Calculated properties

Calculations on Li3Cu [Pm-3m] with DFT (PBE) (remark: doubtful: it includes the strain energy of another functional's geometry) yield an energy of mixing from Li and Cu in the Fm-3m structure of 32.27 meV/atom.